Simulation summary

| Compound | Space group | System | Method | Remark | Result |
|---|---|---|---|---|---|
| parallel-plate capacitor of wurtzite-type Zn0.67Mg0.33O(0001) with both Al(111) plates grounded | - | 8 cation planes thick, ordered alloy with zigzag chains of the rarer cation, fcc Al strained to fit the film, single domain | RPBE on r2SCAN+rVV10 geometries | the same calculation in r2SCAN+rVV10 missed its lab check; an electrode reconstructed; an interface reacted; carriers spilled into the film in r2SCAN+rVV10, so barriers and fields reflect a pinned band edge, not the interface; includes any change in the interface's bonding | n-type Schottky barrier for P away from the electrode relative to P toward it 0.05 eV |
| a Si vacancy near the interface of SiO2 on Si(110) | - | 4.7 Å into the Si from interface 1, at a site bonded to 4 Si | HISS | one site in one model; a nearby site is lower; a lower state of another sort isn't counted; the same calculation in HSE06 missed its lab check | trap energy E_T − E_V for the +1/0 transition, referenced to the Si valence band 0.13 eV |
| gas-phase reaction SiF4 + H2O → SiF3(OH) + HF | - | - | r2SCAN-D4//PBE0-D3(BJ) | - | ΔrH(298 K) 31.1 kJ mol⁻¹ |
| the reaction Rh(acac)(cod)* + O* → Rh(acac)* + cyclo[CH(O)CH2CH2CHCHCH2CH2CH]* on Rh(211) | - | acac: acetylacetonate, cod: 1,5-cyclooctadiene | harmonic transition-state theory on optB88-vdW//rev-vdW-DF2 | the same calculation in rev-vdW-DF2 missed its lab check on barriers; the saddle is only one stage's, and another may be higher; a much lower path may exist; DFT didn't follow the whole path | log10(k_f/s⁻¹) at 200 °C, per site at unit coverages -17.3; log10(k_f/s⁻¹) at 300 °C, per site at unit coverages -12.1; log10(k_f/s⁻¹) at 400 °C, per site at unit coverages -8.5; log10(k_rev/s⁻¹) at 300 °C, per site at unit coverages -14.6 |
| IGZO | R3m | Fe_Ga defect, ordered model, charge +1, 4 unpaired electrons, no free-carrier scattering, 1e20 defects/cm³, averaged over directions | HSE06 (partly with r2SCAN force constants) + T-matrix and Boltzmann transport | the same calculation in r2SCAN missed its lab check on dopants that give free carriers; the defect's scattering is probably a little low; leaves out scattering by the defect's spin or reorientation; the change in the bonds probably reaches beyond the atoms calculated; the real, disordered material conducts heat much less well | lattice thermal conductivity at 300 K with defect scattering from force-constant changes only 24.3 W m-1 K-1 |
| silicon (100) surface, 2×1 dimer reconstruction, with one hydrogen atom on each dimer atom | - | reaction BuSH → SBu* + H* (by S-H scission, opening one of the surface's Si-Si bonds; BuSH = butanethiol), 1.18 nm² cell | ωB97M-V//r2SCAN+rVV10 | r2SCAN+rVV10 missed its lab check on barriers | reaction barrier from the adsorbed state 1.54 eV; E_TS − E(separated reactants) 1.06 eV |
| amorphous-phase AlOF | - | reaction Al* + 3 F* + 3 H(Me2amd)(g) → Al vacancy + Al(Me2amd)3(g) + 3 HF(g) (Me2amd = N,N'-dimethylacetamidinate) at a top Al atom (originally bonded to 4 F and 2 O), in a rebuilt form of the surface, 1.39 nm² cell | HSE06-D3(BJ)//r2SCAN+rVV10 | r2SCAN+rVV10 missed its lab check on which materials etch; one site of one small amorphous model | overall reaction energy per atom removed 6.01 eV |
| amorphous In2O3 | - | nearest metal to an H on metal at an O vacancy holding two H (charge +2) | LAK on r2SCAN geometries | such values missed their lab check, which had only other elements; a learned potential made the glass | average absolute ¹¹⁵In quadrupole coupling constant C_Q over 4 sites occupied by In 231 MHz; smallest ¹¹⁵In NMR quadrupolar coupling magnitude C_Q among 4 sites where the atom in question is indium 82 MHz; ¹¹⁵In nuclear quadrupole coupling constant C_Q (absolute value, maximum over 4 indium sites) 336 MHz; standard deviation (1σ) of the magnitude of the ¹¹⁵In quadrupolar coupling constant C_Q over 4 In sites 107 MHz |